| compound | case | functional | remark | result |
|---|---|---|---|---|
| (Ge)(O)(Si)Si• center plus Cl near the interface between HfO2/SiO2 and Si0.75Ge0.25(001) epitaxially strained to Si | distance into Si0.75Ge0.25 from interface 1: 0.6 Å (upper (001) face of Si0.75Ge0.25, SiO2 overlayer) | DFT-HSE06 | one site in one model | net magnetic moment (spin only) in charge state 0 0.00 μB; nearest-neighbor distance of the Cl atom, to Si, charge state 0 2.078 Å; net atomic charge on the Cl atom from IAO population analysis, charge state 0 -0.28 e |
| an adlayer of AlF on Ir(111) | 1.03 nm² cell | rev-vdW-DF2 | - | eΦ at an adsorbate coverage of 11.6 per nm² 4.48 eV; average net Bader charge on each adsorbate at 11.6 nm^-2 1.29 e; eΦ at an adsorbate coverage of 12.6 per nm² 5.09 eV; eΦ at an adsorbate coverage of 13.6 per nm² 4.85 eV; average net Bader charge on each adsorbate at 13.6 nm^-2 1.20 e; eΦ at an adsorbate coverage of 14.5 per nm² 4.14 eV |